Computed values

formula, symmetry, system, theory, remark, surface energy [J/m²], measured
scheelite HfGeO₄(001) slab, -, 5.3 Å slab, SevenNet-l3i5+D3(BJ) (machine-learned potential), -, 1.21, -
cubic Cu₃Ni(111) slab, Pm3̄m, 8.2 Å slab, r2SCAN, doubtful: it includes the strain energy of another functional's geometry, 1.72, -
orthorhombic IrGe(010) slab, Pnma, 5.3 Å slab, WC, doubtful: it includes the strain energy of another functional's geometry, 1.93, -
Cd2ZnTe3, P3m1, "(11-20) surface, 9.2 Å film", SevenNet-l3i5+D3(BJ) (machine-learned potential), -, 0.34, -
hexagonal Ta₂NbN₃(101̄0) slab, P6̄2m, 8.9 Å slab, PET-OMAD-S (machine-learned potential), -, 3.14, -
orthorhombic TaNb₃N₄(100) slab, Imm2, 5.9 Å slab, PET-MAD-S 1.6 (machine-learned potential), -, 2.60, -
tetragonal Au(100) slab, I4/mmm, 5.1 Å slab, LDA, -, 1.55, "Au (fcc, Fm-3m): mean surface energy = 1.4 J/m²"
C14 Laves phase KAu2, P63/mmc, "(10-10) surface, 10.0 Å film", PBE, -, 0.33, -